Simulation summary

According to r2SCAN meta-GGA, the (010) surface plane of Ag2AuBa4 (C2/m) (12.0 Å thick film) has a density of states within about 0.2 eV of the Fermi level of 0.807 states/eV per atom.
At the DFT (PBEsol) level, a neutral Hf-on-Zr antisite (next to 2 C and 4 N) in Hf3Zr3CN3 (P1) (30-atom cell) shows a density of states within about 0.4 eV of the Fermi level of 0.543 states/eV per atom.
At the r2SCAN meta-GGA level, the (100) surface of Ca2MgAsSb (Cmc21) (6.6 Å film) shows an electron affinity of 3.30 eV.
According to DFT-LDA, neutral H at an interstitial site (H_{i}) in NiMgO3 (R-3) (periodic cell with 40 atoms) has a net spin moment of the cell of 1 μB and a largest spin moment on one atom of 0.708 μB.